First-principles data

| Compound | Symmetry | Case | Theory | Remark | Result |
|---|---|---|---|---|---|
| an extra Sb atom in porous organosilicate glass (SiCOH) with two methyl groups to three Si | - | charge +2, Fermi level at mid-gap, mean over cells' lowest sites | r2SCAN+rVV10 on r2SCAN geometries | not checked against measurements; the glass is a bond-switching model | solution energy (against bulk Sb) 5.63 eV; solution energy (against a free Sb atom) 2.84 eV |
| Ti2AlC | P63/mmc | interstitial Co | optB86b-vdW on r2SCAN geometries | not checked against measurements | solution energy (against bulk Co) 0.61 eV |
| interstitial Ga in borosilicate glass at 4 B : 15 Si | - | charge +2, Fermi level at mid-gap, mean over cells' lowest sites | r²SCAN | not checked against measurements; the glass is a bond-switching model | solution energy (against bulk Ga) 4.50 eV; solution energy (against a free Ga atom) 1.67 eV |
| CoAl (cobalt monoaluminide) | Pm-3m | V_Co–F complex, F next to 1 Co and 4 Al, including the vacancy's formation, F taken from HF with release of H2, removed Co referred to the pure element | RPBE on rescaled r2SCAN geometries | not checked against measurements; run without spin, though r2SCAN would give the crystal moments | solution energy (without zero-point energy) 2.61 eV; solution energy (with zero-point energy from r2SCAN) 2.53 eV |